Computed values

According to r²SCAN, the (11-20) surface plane of ordered Ba0.5Ca0.5As (P-6m2) (14.2 Å film) has a surface energy of 0.80 J/m².
According to DFT-LDA, the (110) surface plane of intermetallic ZrTiCoPd (P4mm) (8.3 Å film) (remark: doubtful: it includes the strain energy of another functional's geometry) has a surface energy of 2.11 J/m².